[ωB97M-V//ωB97X-D3(BJ)] gas-phase dissociative ionization e⁻ + PhNO2 → C6H4NO2 (SMILES O=[N+]([O-])c1[c]cccc1) + H⁺ + 2 e⁻, parent molecule: nitrobenzene: thermochemical threshold at 0 K = 18.41 eV
[ωB97M-V//PBE0-D3(BJ)] gas-phase reaction NiCl2(NH3) → NiCl2 + NH3 (remark: this method missed its lab check): BDE_298 = 116.6 kJ/mol, ΔGr at 298 K and 1 bar = 81 kJ/mol, ΔGr at 500 K and 1 bar = 56 kJ/mol, ΔGr at 700 K and 1 bar = 31 kJ/mol
[harmonic transition-state theory on optB88-vdW//rev-vdW-DF2] reaction Mo(CH2CHCH2)(Cp)* → Mo(CH2CHCH2)* + (Cp)* on Mo(321) (remark: the same calculation in rev-vdW-DF2 missed its lab check on barriers; the barrier may be too low, as DFT didn't follow the whole path; the barrier may be far too high, as the path may not begin at the reactant's lowest pose): log10 k_fwd (s⁻¹) at 200 °C = 4.9, log10 k_fwd (s⁻¹) at 300 °C = 6.5, log10 k_fwd (s⁻¹) at 400 °C = 7.6, 300 °C reverse rate constant per site at unit coverages, log10(k/s⁻¹) = 3.0
[transition-state theory on ωB97M-V//r2SCAN+rVV10] OH-terminated amorphous HfO₂ (6.7 OH nm⁻²), reaction O-H* + BuCN → O-(BuCN·H)* (BuCN = pentanenitrile), A = 1.19 nm², P = 10 Pa (remark: r2SCAN+rVV10 missed its lab check on sticking probabilities; one patch of a glass that a learned potential made): Arrhenius activation energy referenced to the adsorbed state at 250 °C = 1.53 eV, log k (base 10, k in s⁻¹) for the surface reaction from the adsorbed state at 250 °C = -4.2, log10(k_rev/s⁻¹) at 250 °C = -1.4, log10 of the site-normalised forward rate (s⁻¹) at 250 °C, reverse step neglected = -6.8
[DD-r2SCAN] zinc-blende SiGe [F-43m], Se on Si's site, an ordered alloy, net spin 0 μB at charge +2 and 1 μB at charge +1 (remark: such values missed their lab check): vertical emission energy for radiative electron capture at charge state +2 = 0.72 eV, optical ionization energy (vertical) for electron detrapping from charge +1 = 0.78 eV, vertical transition energy for radiative hole capture, initial charge state +1 = 0.31 eV, vertical excitation energy from the VBM to the defect level, initial charge state +2 = 0.38 eV
[GGA-PBEsol] TiO₂ in the rutile structure, (110) film strained 50% of the way to the lattice of SnO2, space group Ima2, the ideal rutile cell's axes a ≤ b (remark: not checked against measurements; its symmetry isn't settled): length of lattice vector a = 4.604 Å, unit cell parameter b = 4.604 Å, c = 3.075 Å, cell volume per formula unit = 32.57 Å3, maximum deviation of the cell angles from 90° = 1.9 °
[LAK on r2SCAN geometries] amorphous oxide with a metal composition of In:Ga:Zn = 1:1:2, O atom (bonded to 2 In and 2 Zn; 3.09 Å from the defect) at an O vacancy (charge 0; the missing O was bonded to 1 In and 3 Zn; nearest metals In at 1.6 Å, Zn at 1.8 Å, Zn at 2.3 Å, Zn at 2.4 Å and Ga at 3.6 Å) (remark: such values missed their lab check; a learned potential made the glass): ¹⁷O quadrupole coupling constant (C_Q) = -2.74 MHz
[r²SCAN] InGaZnO₄ (amorphous, quench rate = 270 K/ps), Zn atom (bonded to 4 O; 3.41 Å from the defect) at interstitial H (charge +1; as a hydroxyl; nearest metals Ga at 2.4 Å, Zn at 2.5 Å, Zn at 2.6 Å, In at 2.9 Å and Zn at 2.9 Å) (remark: such values missed their lab check; a learned potential made the glass; includes a lasting rearrangement of the glass): nuclear quadrupole coupling constant C_Q of ⁶⁷Zn = -14.1 MHz, ηQ = 0.78